Within r2SCAN, CN₃V₄ [P2/m] is found to have a density of 6.249 g/cm³, a mean distance to the nearest neighbour of 2.044 Å, a lattice constant a of 4.828 Å, a lattice constant b of 2.785 Å, a lattice constant c of 5.096 Å and a β of the conventional cell of 90.00 °.
scheelite-type ScVO4 [I41/a] was studied in r2SCAN, where its elastic constant C33 equals 239.6 GPa, its elastic constant C44 equals 50.05 GPa, its Poisson's ratio (Hill average) equals 0.364, its longitudinal speed of sound in a polycrystal equals 7.606 km/s, its transverse speed of sound in a polycrystal equals 3.515 km/s and its elastic Debye temperature equals 538.7 K.
MgZrRuAu [P4mm] was studied in PBEsol, where its volume equals 17.2 Å³ per atom.
As₂GaIn₃P₂ [Amm2] was studied in PBEsol (remark: without LO-TO splitting), where its top optical phonon equals 323 cm⁻¹.